Simulation summary

r²SCAN predicts that the oxygen interstitial in titanium disilicide [Fddd] (alternative low-energy site, O coordinated by 2 Si, 1.26 Å from the nearest ideal Si position) has a shortest O-Si distance of 1.68 Å.